DFT results

* Na3LiTh2S6 (C2/m): a photodiode's simulation (drift-diffusion, with HSE06's gap and AMSET on r2SCAN's bands) photodiode saturation current density 309.6 A/cm², photodiode quantum efficiency (QE) at 213 nm 100 %
* rhombohedral Ge3Ir2Te3 (R-3): a photodiode's simulation (drift-diffusion, with HSE06's gap and AMSET on r2SCAN's bands) photodiode saturation current density 18975.2 A/cm²
* orthorhombic KCuSc2Se4 (Cmcm): a photodiode's simulation (drift-diffusion, with HSE06's gap and AMSET on r2SCAN's bands) photodiode saturation current density 2587.3 A/cm², photodiode quantum efficiency (QE) at 470 nm 98 %
* monoclinic Sr2Cu2ZrSe5 (C2/m): a photodiode's simulation (drift-diffusion, with HSE06's gap and AMSET on r2SCAN's bands) photodiode saturation current density 1333.1 A/cm², photodiode quantum efficiency (QE) at 470 nm 100 %